According to DD-PBE0 + transition-state theory with r2SCAN prefactors, interstitial hydrogen in amorphous InGaZnO₄ quenched at 3 K/ps (168-atom sample no. 2) (remark: a learned potential made the glass; the activation energy is too high, to judge by measurements) has a log10 of the defect's diffusivity in cm²/s (charge +1, at 100 °C) of -19.1, a log10 of the defect's diffusivity in cm²/s (charge +1, at 200 °C) of -15.2, a log10 of the defect's diffusivity in cm²/s (charge +1, at 300 °C) of -12.7 and a log10 of the defect's diffusivity in cm²/s (charge +1, at 400 °C) of -11.0.
At the HSE06 + transition-state theory with r2SCAN prefactors level, a-Ga₂O₃:H_i (180-atom sample no. 2) (remark: a learned potential made the glass; the activation energy is too high, to judge by measurements) shows a log10 of the defect's diffusivity in cm²/s (charge +1, at 100 °C) of -17.8, a log10 of the defect's diffusivity in cm²/s (charge +1, at 200 °C) of -14.3, a log10 of the defect's diffusivity in cm²/s (charge +1, at 300 °C) of -12.0 and a log10 of the defect's diffusivity in cm²/s (charge +1, at 400 °C) of -10.4.
At the HSE06 + transition-state theory with r2SCAN prefactors level, interstitial H in non-crystalline Ga-Zn oxide of metal ratio Ga:Zn = 1:5 (150-atom sample no. 1) (remark: a learned potential made the glass; the activation energy is too high, to judge by measurements) shows a log10 of the defect's diffusivity in cm²/s (at 100 °C, Fermi level at the conduction band minimum, with trapping at charge -1) of -19.8, a log10 of the defect's diffusivity in cm²/s (at 200 °C, Fermi level at the conduction band minimum, with trapping at charge -1) of -15.7, a log10 of the defect's diffusivity in cm²/s (at 300 °C, Fermi level at the conduction band minimum, with trapping at charge -1) of -13.1 and a log10 of the defect's diffusivity in cm²/s (at 400 °C, Fermi level at the conduction band minimum, with trapping at charge -1) of -11.2.
At the HSE06 + transition-state theory with r2SCAN prefactors level, interstitial H in non-crystalline Ga-Zn oxide of metal ratio Ga:Zn = 1:2 (156-atom sample no. 7) (remark: a learned potential made the glass; the activation energy is too high, to judge by measurements) shows a log10 of the defect's diffusivity in cm²/s (at 100 °C, Fermi level at the conduction band minimum, with trapping at charge -1) of -20.6, a log10 of the defect's diffusivity in cm²/s (at 200 °C, Fermi level at the conduction band minimum, with trapping at charge -1) of -16.5, a log10 of the defect's diffusivity in cm²/s (at 300 °C, Fermi level at the conduction band minimum, with trapping at charge -1) of -13.8 and a log10 of the defect's diffusivity in cm²/s (at 400 °C, Fermi level at the conduction band minimum, with trapping at charge -1) of -12.0.
At the r2SCAN + transition-state theory level, interstitial H in amorphous In-Zn oxide (In:Zn = 1:5) (150-atom sample no. 6) (remark: a learned potential made the glass; the activation energy is too high, to judge by measurements) shows a log10 of the defect's diffusivity in cm²/s (charge +1, at 100 °C) of -14.7, a log10 of the defect's diffusivity in cm²/s (charge +1, at 200 °C) of -12.0, a log10 of the defect's diffusivity in cm²/s (charge +1, at 300 °C) of -10.2 and a log10 of the defect's diffusivity in cm²/s (charge +1, at 400 °C) of -9.0.
According to HSE06 + transition-state theory with r2SCAN prefactors, interstitial H in a non-crystalline In-Ga-Zn mixed oxide (In:Ga:Zn = 1:1:2 by moles of metal) (162-atom sample no. 2) (remark: a learned potential made the glass; the activation energy is too high, to judge by measurements) has a log10 of the defect's diffusivity in cm²/s (charge +1, at 100 °C) of -16.5, a log10 of the defect's diffusivity in cm²/s (charge +1, at 200 °C) of -13.6, a log10 of the defect's diffusivity in cm²/s (charge +1, at 300 °C) of -11.7 and a log10 of the defect's diffusivity in cm²/s (charge +1, at 400 °C) of -10.4.
At the r2SCAN + transition-state theory level, O-vacancy defect in an a-In-Ga-O film composition of In:Ga = 1:2 (atomic) (180-atom sample no. 4) (remark: a learned potential made the glass; not checked against measurements; corrected for the glass's own relaxation) shows a log10 of the defect's diffusivity in cm²/s (at 100 °C, Fermi level at the conduction band minimum, with trapping at charge 0) of -16.4, a log10 of the defect's diffusivity in cm²/s (at 200 °C, Fermi level at the conduction band minimum, with trapping at charge 0) of -13.4, a log10 of the defect's diffusivity in cm²/s (at 300 °C, Fermi level at the conduction band minimum, with trapping at charge 0) of -11.5 and a log10 of the defect's diffusivity in cm²/s (at 400 °C, Fermi level at the conduction band minimum, with trapping at charge 0) of -10.1.
At the DD-PBE0 + transition-state theory with r2SCAN prefactors level, interstitial H in amorphous In-Sn oxide (In:Sn = 9:1) (153-atom sample no. 5) (remark: a learned potential made the glass; the activation energy is too high, to judge by measurements) shows a log10 of the defect's diffusivity in cm²/s (charge +1, at 100 °C) of -16.7, a log10 of the defect's diffusivity in cm²/s (charge +1, at 200 °C) of -13.6, a log10 of the defect's diffusivity in cm²/s (charge +1, at 300 °C) of -11.7 and a log10 of the defect's diffusivity in cm²/s (charge +1, at 400 °C) of -10.4.
At the r2SCAN + transition-state theory level, interstitial H in non-crystalline In-Zn oxide of metal ratio In:Zn = 5:1 (mean over samples) (remark: a learned potential made the glass; the activation energy is too high, to judge by measurements) shows a log10 of the defect's diffusivity in cm²/s (at 100 °C, Fermi level at the conduction band minimum, with trapping at charge -1) of -17.2, a log10 of the defect's diffusivity in cm²/s (at 200 °C, Fermi level at the conduction band minimum, with trapping at charge -1) of -13.9, a log10 of the defect's diffusivity in cm²/s (at 300 °C, Fermi level at the conduction band minimum, with trapping at charge -1) of -11.8 and a log10 of the defect's diffusivity in cm²/s (at 400 °C, Fermi level at the conduction band minimum, with trapping at charge -1) of -10.3.
At the HSE06 + transition-state theory with r2SCAN prefactors level, oxygen vacancy (V_O) in amorphous indium gallium zinc oxide with In:Ga:Zn = 3:1:1 (168-atom sample no. 1) (remark: a learned potential made the glass; not checked against measurements) shows a log10 of the defect's diffusivity in cm²/s (charge +2, at 100 °C) of -20.4, a log10 of the defect's diffusivity in cm²/s (charge +2, at 200 °C) of -16.1, a log10 of the defect's diffusivity in cm²/s (charge +2, at 300 °C) of -13.3 and a log10 of the defect's diffusivity in cm²/s (charge +2, at 400 °C) of -11.4.
At the HSE06 + transition-state theory with r2SCAN prefactors level, oxygen vacancy (V_O) in amorphous indium gallium zinc oxide with In:Ga:Zn = 1:3:2 (168-atom sample no. 8) (remark: a learned potential made the glass; not checked against measurements) shows a log10 of the defect's diffusivity in cm²/s (charge +2, at 100 °C) of -22.3, a log10 of the defect's diffusivity in cm²/s (charge +2, at 200 °C) of -17.8, a log10 of the defect's diffusivity in cm²/s (charge +2, at 300 °C) of -14.9 and a log10 of the defect's diffusivity in cm²/s (charge +2, at 400 °C) of -12.9.
At the HISS + transition-state theory with r2SCAN prefactors level, interstitial H in non-crystalline Ga-Zn oxide of metal ratio Ga:Zn = 1:1 (162-atom sample no. 1) (remark: a learned potential made the glass; the activation energy is too high, to judge by measurements) shows a log10 of the defect's diffusivity in cm²/s (charge +1, at 100 °C) of -20.6, a log10 of the defect's diffusivity in cm²/s (charge +1, at 200 °C) of -16.4, a log10 of the defect's diffusivity in cm²/s (charge +1, at 300 °C) of -13.6 and a log10 of the defect's diffusivity in cm²/s (charge +1, at 400 °C) of -11.6.
According to r2SCAN + transition-state theory, oxygen vacancy (V_O) in amorphous indium gallium zinc oxide with In:Ga:Zn = 1:2:1 (171-atom sample no. 5) (remark: a learned potential made the glass; not checked against measurements; corrected for the glass's own relaxation) has a log10 of the defect's diffusivity in cm²/s (charge +2, at 100 °C) of -22.3, a log10 of the defect's diffusivity in cm²/s (charge +2, at 200 °C) of -17.9, a log10 of the defect's diffusivity in cm²/s (charge +2, at 300 °C) of -15.0 and a log10 of the defect's diffusivity in cm²/s (charge +2, at 400 °C) of -12.9.
According to HISS + transition-state theory with r2SCAN prefactors, interstitial H in non-crystalline In-Zn oxide of metal ratio In:Zn = 1:3 (mean over samples) (remark: a learned potential made the glass; the activation energy is too high, to judge by measurements) has a log10 of the defect's diffusivity in cm²/s (at 100 °C, Fermi level at the conduction band minimum, with trapping at charge -1) of -19.3, a log10 of the defect's diffusivity in cm²/s (at 200 °C, Fermi level at the conduction band minimum, with trapping at charge -1) of -15.4, a log10 of the defect's diffusivity in cm²/s (at 300 °C, Fermi level at the conduction band minimum, with trapping at charge -1) of -12.9 and a log10 of the defect's diffusivity in cm²/s (at 400 °C, Fermi level at the conduction band minimum, with trapping at charge -1) of -11.2.
At the HSE06 + transition-state theory with r2SCAN prefactors level, O-vacancy defect in an a-In-Ga-O film composition of In:Ga = 1:1 (atomic) (mean over samples) (remark: a learned potential made the glass; not checked against measurements) shows a log10 of the defect's diffusivity in cm²/s (charge +2, at 100 °C) of -20.4, a log10 of the defect's diffusivity in cm²/s (charge +2, at 200 °C) of -16.4, a log10 of the defect's diffusivity in cm²/s (charge +2, at 300 °C) of -13.8 and a log10 of the defect's diffusivity in cm²/s (charge +2, at 400 °C) of -12.0.
According to HISS + transition-state theory with r2SCAN prefactors, interstitial H in a non-crystalline In-Ga-Zn mixed oxide (In:Ga:Zn = 3:2:1 by moles of metal) (174-atom sample no. 3) (remark: a learned potential made the glass; the activation energy is too high, to judge by measurements) has a log10 of the defect's diffusivity in cm²/s (charge +1, at 100 °C) of -21.2, a log10 of the defect's diffusivity in cm²/s (charge +1, at 200 °C) of -16.8, a log10 of the defect's diffusivity in cm²/s (charge +1, at 300 °C) of -13.9 and a log10 of the defect's diffusivity in cm²/s (charge +1, at 400 °C) of -11.9.
At the r2SCAN + transition-state theory level, O-vacancy defect in an a-In-Zn-O film composition of In:Zn = 1:2 (atomic) (156-atom sample no. 7) (remark: a learned potential made the glass; not checked against measurements) shows a log10 of the defect's diffusivity in cm²/s (charge +2, at 100 °C) of -14.5, a log10 of the defect's diffusivity in cm²/s (charge +2, at 200 °C) of -11.7, a log10 of the defect's diffusivity in cm²/s (charge +2, at 300 °C) of -10.0 and a log10 of the defect's diffusivity in cm²/s (charge +2, at 400 °C) of -8.8.
At the r2SCAN + transition-state theory level, oxygen vacancy (V_O) in amorphous indium gallium zinc oxide with In:Ga:Zn = 1:1:4 (156-atom sample no. 4) (remark: a learned potential made the glass; not checked against measurements) shows a log10 of the defect's diffusivity in cm²/s (at 100 °C, Fermi level at the conduction band minimum, with trapping at charge 0) of -20.3, a log10 of the defect's diffusivity in cm²/s (at 200 °C, Fermi level at the conduction band minimum, with trapping at charge 0) of -16.2, a log10 of the defect's diffusivity in cm²/s (at 300 °C, Fermi level at the conduction band minimum, with trapping at charge 0) of -13.4 and a log10 of the defect's diffusivity in cm²/s (at 400 °C, Fermi level at the conduction band minimum, with trapping at charge 0) of -11.4.
According to HSE06 (relaxed in HSE06) + transition-state theory with r2SCAN prefactors, O-vacancy defect in an a-In-Zn-O film composition of In:Zn = 1:1 (atomic) (162-atom sample no. 2) (remark: a learned potential made the glass; not checked against measurements) has a log10 of the defect's diffusivity in cm²/s (charge +2, at 100 °C) of -19.6, a log10 of the defect's diffusivity in cm²/s (charge +2, at 200 °C) of -15.9, a log10 of the defect's diffusivity in cm²/s (charge +2, at 300 °C) of -13.6 and a log10 of the defect's diffusivity in cm²/s (charge +2, at 400 °C) of -11.9.
At the HISS + transition-state theory with r2SCAN prefactors level, interstitial H in amorphous Ga-Zn oxide (Ga:Zn = 2:1) (168-atom sample no. 2) (remark: a learned potential made the glass; the activation energy is too high, to judge by measurements) shows a log10 of the defect's diffusivity in cm²/s (at 100 °C, Fermi level at the conduction band minimum, with trapping at charge -1) of -24.7, a log10 of the defect's diffusivity in cm²/s (at 200 °C, Fermi level at the conduction band minimum, with trapping at charge -1) of -19.8, a log10 of the defect's diffusivity in cm²/s (at 300 °C, Fermi level at the conduction band minimum, with trapping at charge -1) of -16.5 and a log10 of the defect's diffusivity in cm²/s (at 400 °C, Fermi level at the conduction band minimum, with trapping at charge -1) of -14.3.
According to HISS + transition-state theory with r2SCAN prefactors, interstitial H in amorphous In-Ga-Zn oxide (In:Ga:Zn = 2:1:1) (171-atom sample no. 2) (remark: a learned potential made the glass; the activation energy is too high, to judge by measurements) has a log10 of the defect's diffusivity in cm²/s (charge +1, at 100 °C) of -17.4, a log10 of the defect's diffusivity in cm²/s (charge +1, at 200 °C) of -14.1, a log10 of the defect's diffusivity in cm²/s (charge +1, at 300 °C) of -12.0 and a log10 of the defect's diffusivity in cm²/s (charge +1, at 400 °C) of -10.5.
At the HISS + transition-state theory with r2SCAN prefactors level, oxygen vacancy (V_O) in amorphous indium gallium zinc oxide with In:Ga:Zn = 10:1:1 (177-atom sample no. 5) (remark: a learned potential made the glass; not checked against measurements) shows a log10 of the defect's diffusivity in cm²/s (charge +2, at 100 °C) of -19.8, a log10 of the defect's diffusivity in cm²/s (charge +2, at 200 °C) of -15.8, a log10 of the defect's diffusivity in cm²/s (charge +2, at 300 °C) of -13.3 and a log10 of the defect's diffusivity in cm²/s (charge +2, at 400 °C) of -11.6.
According to HISS + transition-state theory with r2SCAN prefactors, interstitial H in a non-crystalline In-Ga-Sn mixed oxide (In:Ga:Sn = 4:1:1 by moles of metal) (155-atom sample no. 1) (remark: a learned potential made the glass; the activation energy is too high, to judge by measurements) has a log10 of the defect's diffusivity in cm²/s (charge +1, at 100 °C) of -20.7, a log10 of the defect's diffusivity in cm²/s (charge +1, at 200 °C) of -16.5, a log10 of the defect's diffusivity in cm²/s (charge +1, at 300 °C) of -13.8 and a log10 of the defect's diffusivity in cm²/s (charge +1, at 400 °C) of -12.0.
At the HISS + transition-state theory with r2SCAN prefactors level, oxygen vacancy (V_O) in amorphous indium gallium zinc oxide with In:Ga:Zn = 2:1:2 (161-atom sample no. 6) (remark: a learned potential made the glass; not checked against measurements; the highest saddle's energy is only estimated; corrected for the glass's own relaxation) shows a log10 of the defect's diffusivity in cm²/s (charge +2, at 100 °C) of -24.3, a log10 of the defect's diffusivity in cm²/s (charge +2, at 200 °C) of -19.5, a log10 of the defect's diffusivity in cm²/s (charge +2, at 300 °C) of -16.4 and a log10 of the defect's diffusivity in cm²/s (charge +2, at 400 °C) of -14.2.